First-principles data

Q: What does r2SCAN give for Ba2P2Se6 [P21/c]?
A: The formation energy is -1.21 eV per atom.

Q: What does r2SCAN give for BaLa9Ge2S8 [P4/nmm]?
A: The density is 5.44 g/cm³, the energy above competing phases is 18 meV/atom, the cohesive energy is 5.60 eV/atom and the states at Fermi level is 0.39 per eV per atom.

Task: estimate the r2SCANh result for LiSiSe2 [P-1].
Answer: volume 22.7 Å³ per atom

Q: What does r2SCAN give for alpha-Co2Si?
A: The shear modulus is 117 GPa and the Young's modulus is 302 GPa.
In experiments on Co2Si (Pnma), the Young's modulus is 150 GPa.

Task: estimate the r2SCAN+rVV10 result for HfTi2O6 [P-1].
Answer: magnetic moment 0.00 μB per atom

Task: estimate the the study of adsorption in HSE06 (starting from r2SCAN's structures) result for a (112)-oriented surface of YAu3 [I4/mmm].
Answer: adsorption energy of O by HSE06 0.56 eV

Task: estimate the HSE06 result for Sc2ZrO5 [Cmcm].
Answer: magnetic moment 0.00 μB per atom

Task: estimate the r2SCAN result for a (11-1)-oriented surface of TaWB2 [P21/m].
Answer: work function 4.76 eV